DFT results

hybrid DFT (HSE06) gives Rb3MgH5 [#140] an electronic permittivity of 2.71, a refractive index of 1.65, a birefringence of 0.009, a reflectance below the gap of 0.060 and an electronic polarisability of 16.6 Å³ per formula unit.
DFT (r2SCAN) gives skutterudite Sn3Ir2Se3 [R-3] a mean on site force constant (Sn) of 175 N/m, a mean on site force constant (Ir) of 269 N/m and a mean on site force constant (Se) of 148 N/m.